Simulation summary

| Compound | Space group | System | Method | Remark | Magnetocrystalline anisotropy energy (positive for an easy axis) [meV atom⁻¹] | Volumetric magnetocrystalline anisotropy K_mc (positive for easy axis, negative for easy plane) [MJ/m³] |
|---|---|---|---|---|---|---|
| Fe2Co2PtNi | P6/mmm | 2 + 2 superlattice | GGA-PBEsol | doubtful | -0.387 | -5.401 |